Calculations on fluorite calcium difluoride with GGA-PBEsol yield a crystal density of 3.248 g cm⁻³, a lattice parameter a of 5.425 Å and a Ca-site bond length averaged over the 8 nearest neighbours of 2.349 Å. As measured, CaF2 (Fm-3m) has a density of 3.18 g/cm³ (natural) and a = 5.45 Å. With r²SCAN, we obtain for RuWMo2 (space group Fm-3m) a compression modulus of 291 GPa. Calculations on Rb$_3$W (space group Fm-3m) with PW91 yield an atomic volume of 44.2 Å^3/atom. With WC, we obtain for Mg3Sb2 (space group P-3m1) (+1% uniaxial strain along [11-20]) (remark: doubtful: the gap is so narrow that the bands may be crossed or inverted) a calculated energy gap of 0.09 eV. Experiment gives unstrained Mg3Sb2 (P-3m1) a band gap of 0.82 eV (0 K).